Calculated properties

Calculations on a neutral missing tellurium atom (V_Te) in rhombohedral ordered Mg0.5Cd0.5S0.75Te0.25 (#160) (32-atom cell, from the pure elements) with PET-OMat-S (machine-learned potential) yield a formation energy of 2.9 eV. Calculations on monoclinic CuCoS2 (#11) with r2SCAN yield a density of 4.841 g/cm³, a mean distance to the nearest neighbour of 2.172 Å, a lattice constant a of 5.814 Å, a lattice constant b of 3.353 Å, a lattice constant c of 6.850 Å and a mean distance from Co to its 6 nearest neighbours of 2.254 Å. Calculations on the (100) facet of tetragonal V2RhGa (#139) (10.3 Å film) with PBEsol yield a calculated band gap of 0.0 eV. With r2SCAN, we obtain for the (10-10) facet of hexagonal La2Zn6Ge3 (#189) (13.2 Å film) a density of states within about 0.2 eV of the Fermi level of 0.343 states/eV per atom. With vdW-DF2, we obtain for the (010) facet of orthorhombic WAs2 (#36) (11.7 Å film) a work function of 5.1 eV. Calculations on monoclinic MnAg7AuCu2 (#8) with PBEsol yield a density of 11.00 g/cm³, a mean distance to the nearest neighbour of 2.722 Å, a lattice constant a of 14.26 Å, a lattice constant b of 3.971 Å, a lattice constant c of 6.295 Å and a β of the conventional cell of 106.1 °. Calculations on tantalum at the lead position (Ta_Pb) in massicot (PbO) (1 in 16) with rVV10 yield a substitution energy of -1.0 eV. With HSE06, we obtain for Co substituting for As (3-fold site) in As2Se3 (C2/m) (1 in 12) (remark: doubtful: it includes the strain energy of another functional's geometry) a substitution energy of 0.2 eV. Calculations on monoclinic ordered Mg0.4Zn0.6S0.2Se0.8 (#8) with HSE06 yield a volume of 24 Å³ per atom. Calculations on Li substituting for Fe in bcc Fe (Im-3m) (1 in 32) with PBEsol yield a density of states within about 0.4 eV of the Fermi level of 0.965 states/eV per atom, a spin polarisation near the Fermi level of 31.23 %, a net spin moment of the cell of 63.61 μB and a largest spin moment on one atom of 2.155 μB. With HSE06, we obtain for the (110) facet of orthorhombic GaAlNP (#26) (9.1 Å film) an electron affinity of 3.5 eV. Calculations on the (100) surface of Al5P4Sb (I-4) (13.3 Å film) with rev-vdW-DF2 yield an electron affinity of 4.5 eV. With PET-MAD-S 1.6 (machine-learned potential), we obtain for a neutral germanium interstitial (Ge_i) in tetragonal ordered BaAg2Sn1.5Ge0.5 (#115) (30-atom cell, from the pure elements) a formation energy of 1.3 eV. With MS-PBEl, we obtain for scandium at the tantalum position (Sc_Ta) in tetragonal TiTaMo2 (#123) (1 in 8) (remark: doubtful: it includes the strain energy of another functional's geometry) a substitution energy of 1.6 eV. With MACE-MPA-0 (machine-learned potential), we obtain for a neutral missing niobium atom (V_Nb) in rhombohedral TaNbMo2C3 (#160) (28-atom cell, from the pure elements) a formation energy of 4.0 eV. With optB88-vdW, we obtain for a neutral O vacancy (site 2 of 3) in Hf3SnO8 (C2/m) (36-atom cell) a calculated widest gap near the Fermi level of 2.119 eV and a calculated gap between filled and empty levels of 2.119 eV. With PET-OMat-S (machine-learned potential), we obtain for the (110) facet of cubic RhNiAl2 (#225) (8.3 Å film) a surface energy of 1.5 J/m². With HSE06, we obtain for a neutral missing indium atom (V_In) (site 1 of 5) in monoclinic In5GaP2Sb4 (#8) (24-atom cell) a density of states within about 0.4 eV of the Fermi level of 0.113 states/eV per atom. Calculations on the (010) facet of monoclinic Cu2ZnSiS3Se (#8) (14.8 Å film) with SCAN+rVV10 (remark: doubtful: it includes the strain energy of another functional's geometry) yield a surface energy of 0.7 J/m². With optB88-vdW, we obtain for Sc2SnN (R-3m) a density of states within about 0.2 eV of the Fermi level of 0.289 states/eV per atom and a mean Fermi velocity of 5.336 10⁵ m/s. With r2SCAN, we obtain for the (10-10) facet of hexagonal Y2Rh3Si (#194) (14.2 Å film) a mean distance to the nearest neighbour of 2.605 Å, a distance between the film's outermost nuclei of 12.91 Å and a shortest distance between two atoms of 2.434 Å. Calculations on neutral argon in an interstitial position (Ar_i) in tetragonal YAlSi (#109) (30-atom cell, from the pure elements) with HSE06 (remark: doubtful: it includes the strain energy of another functional's geometry) yield a formation energy of 6.4 eV. Calculations on lead at the bismuth position (Pb_Bi) in rhombohedral Pt2BiSe3 (#166) (1 in 4) with OFR2 yield a density of states within about 0.4 eV of the Fermi level of 0.425 states/eV per atom. With BEEF-vdW, we obtain for aluminum at the silicon position (Al_Si) (site 5 of 6) in monoclinic Ti3VSi8 (#5) (1 in 24) a density of states within about 0.4 eV of the Fermi level of 0.364 states/eV per atom.